Calculated properties

## clean ruthenium (0001) surface, (cyclopentadienyl)tris(dimethylamido)hafnium adsorbed on a full inhibitor layer of 1,2,4-triazole (bound by triazole → C2H3N3*; 3.8 per nm²), less one molecule per cell,, 1.57 nm² surface unit cell
optB88-vdW//r²SCAN+rVV10 results
remark: not checked against measurements
energy change on adsorption of the intact molecule (negative if bound): -1.30 eV

## elementary step SiClF3* + * → SiClF2* + F* on NbSi2(10-12) with Si termination
harmonic transition-state theory on r²SCAN+rVV10//rev-vdW-DF2 results
remark: the same calculation in rev-vdW-DF2 missed its lab check on barriers
decadic logarithm of the forward rate coefficient in s⁻¹ at 200 °C: 4.2
decadic logarithm of the forward rate coefficient in s⁻¹ at 300 °C: 5.5
decadic logarithm of the forward rate coefficient in s⁻¹ at 400 °C: 6.4
log10 of the backward rate constant in site⁻¹ s⁻¹ at 300 °C and unit coverages: 3.0
reactive sticking coefficient at 300 °C (log10): -7.8